DFT results

r²SCAN gives Ta2V3Ir in P63/mmc a K<sub>0</sub> of 245 GPa.
r²SCAN gives Y<sub>6</sub>MgSn<sub>2</sub>S<sub>14</sub> in P3 a K<sub>0</sub> of 64 GPa.
r²SCAN predicts that HfTa<sub>4</sub>Nb<sub>5</sub> in P4/mmm has a K<sub>0</sub> of 173 GPa.
r²SCAN predicts that Ni<sub>2</sub>Te<sub>3</sub> in R-3c has a K<sub>0</sub> of 83 GPa.
r²SCAN gives Ta<sub>3</sub>Ru<sub>5</sub>B<sub>2</sub> in P4/mbm a K<sub>0</sub> of 305 GPa.
r²SCAN predicts that Hf<sub>3</sub>Si in I4/mmm has a K<sub>0</sub> of 123 GPa.
r2SCAN+U predicts that CaZnMn<sub>3</sub>Si<sub>5</sub>O<sub>15</sub> in P-1 has a K<sub>0</sub> of 110 GPa.
r²SCAN predicts that LaRh5As2 in Immm has a K<sub>0</sub> of 177 GPa.
r²SCAN predicts that Mn<sub>8</sub>Si in Fmm2 has a K<sub>0</sub> of 84 GPa.
r²SCAN gives Ti<sub>3</sub>Ru<sub>2</sub>Rh in P4/mmm a K<sub>0</sub> of 222 GPa.
r²SCAN gives Zr<sub>2</sub>V<sub>3</sub>Ir in P6<sub>3</sub>/mmc a K<sub>0</sub> of 186 GPa.
r²SCAN predicts that MgCuAs in Pnma has a K<sub>0</sub> of 87 GPa.